First-principles data

| Compound | Space group | Theory | Result |
|---|---|---|---|
| MnFeNi4Ga2 | P4/mmm | PBEsol+DMFT | maximum dynamically screened moment of a d shell in the paramagnetic state 3.353 Bohr magnetons; largest instantaneous d-shell moment m$_{inst}$ 3.539 Bohr magnetons |
| Ta$_2$CrFe | P4/mmm | PBEsol+DMFT | maximum dynamically screened moment of a d shell in the paramagnetic state 0.367 Bohr magnetons; largest instantaneous d-shell moment m$_{inst}$ 1.821 Bohr magnetons; quasi-particle mass in units of the bare band mass 1.400 |